First-principles data

## CaBaSi (space group P63mc, hexagonal)
r²SCAN+rVV10 results
density: 3.49 g/cm³
energy above competing phases: 113 meV/atom
cohesive energy: 3.52 eV/atom

## YIn7Ge7O28C (space group P1, triclinic)
r2SCAN results
density: 5.54 g/cm³
energy above competing phases: 60 meV/atom
cohesive energy: 4.93 eV/atom

## CoLa2N2 (space group I4/mmm, tetragonal)
r2SCAN results
remark: the magnetic order is undecided
net magnetic moment: 0.00 μB per atom

## Nb3Ti2N6 (space group P63/mcm, hexagonal)
r2SCAN results
volume: 10.7 Å³ per atom

## CdAl (space group P63/mmc)
r²SCAN+rVV10 results
volume: 18.9 Å³ per atom

## ordered TaGa0.5Al0.5 (space group P4mm, tetragonal), (001)-oriented surface
r2SCAN results
surface energy: 1.06 J/m²

## ordered W0.5Mo0.5Te2 (space group Pmmn, orthorhombic)
HSE06 results
calculated least direct gap: 1.29 eV

## SnInRh (space group Fmmm, orthorhombic)
r2SCAN results
net magnetic moment: 0.00 μB per atom

## PtTi5B8 (space group P-6m2, hexagonal)
r2SCAN results
shear modulus: 156 GPa
Young's modulus: 385 GPa

## MgHfBi2 (space group P-3m1)
r2SCAN results
formation energy: -0.26 eV per atom

## TaTiB3 (space group Cmcm, orthorhombic), (170)-oriented surface
r2SCAN results
surface energy: 3.32 J/m²

## NiF3 (space group R-3)
r²SCAN+U results
formation energy: -1.85 eV per atom

## Sr2OSe (space group Pmmn, orthorhombic)
r2SCAN results
shear modulus: 30 GPa
Young's modulus: 76 GPa

## Cs18Br19 (space group P-1, triclinic)
HSE06 results
calculated least direct gap: 2.75 eV

## In2BP3O12 (space group P63/m, hexagonal), (0001)-oriented surface
r2SCAN results
surface energy: 0.83 J/m²

## VTaTi2HfC5 (space group Cm, monoclinic)
r2SCAN results
density: 8.87 g/cm³
energy above competing phases: 77 meV/atom
cohesive energy: 7.48 eV/atom
states at Fermi level: 0.31 per eV per atom

## ErRbO2 (space group R-3m, rhombohedral), F_O defect
a hydrogen-like model (on r²SCAN's band mass) results
remark: a hydrogen-like estimate; 4f levels left out
defect's deepest level by HSE06, from the nearer band edge: 0.04 eV
dopant donor level below the conduction-band bottom, by HSE06: 0.04 eV

## AlBeMgAgTe4 (space group Pc, monoclinic), face: (0 1 0)
a search for surface states (r²SCAN+rVV10) results
calculated part of the gap that surface states fill: 0.20 eV
calculated reach of filled surface states into the gap: 0.20 eV
calculated reach of empty surface states into the gap: 0.00 eV

## pyrite-type NiAs2 (space group Pa-3, cubic), (111)-oriented surface, spin-unpolarized
LDA results
surface energy: 1.29 J/m²

## In3CdMgCu3Si4S16 (space group P-4, tetragonal)
HSE06 results
calculated band gap with spin-orbit coupling: 2.72 eV

## PaCuO3 (space group C2/m, monoclinic)
r2SCAN results
volume: 17.4 Å³ per atom

## NbGe (space group P213, cubic)
r2SCAN results
density: 8.11 g/cm³
energy above competing phases: 68 meV/atom
cohesive energy: 5.53 eV/atom
states at Fermi level: 0.36 per eV per atom

## Hf2Au2AgNaO6 (space group C2/m, monoclinic), (100)-oriented surface
r2SCAN results
surface energy: 0.80 J/m²

## Pb2CaSb2 (space group R-3m, rhombohedral)
r2SCAN results
volume: 33.7 Å³ per atom

## Al3SbI6 (space group P21, monoclinic)
r²SCAN+rVV10 results
formation energy: -0.61 eV per atom

## Ti3HfMg4N8 (space group P2/m, monoclinic)
r²SCAN+rVV10 results
density: 5.47 g/cm³
energy above competing phases: 19 meV/atom
cohesive energy: 5.83 eV/atom

## Ta2Sr2O7 (space group Cmc21, orthorhombic)
r2SCAN results
density: 7.00 g/cm³
energy above competing phases: -11 meV/atom
cohesive energy: 6.91 eV/atom

## Ac2GaAlO6 (space group Fm-3m)
r2SCAN results
net magnetic moment: 0.00 μB per atom

## BaGd2O4 (space group Pnma)
HSE06 results
calculated least direct gap: 4.68 eV

## UCeSb2 (space group P-3m1, trigonal)
r2SCAN results
volume: 33.7 Å³ per atom

## CsAsS3 (space group Immm, orthorhombic)
r²SCAN+rVV10 results
calculated band gap: 1.58 eV

## Sc3Sb2 (space group P4/nmm)
r2SCAN results
remark: the magnetic order is undecided
net magnetic moment: 0.10 μB per atom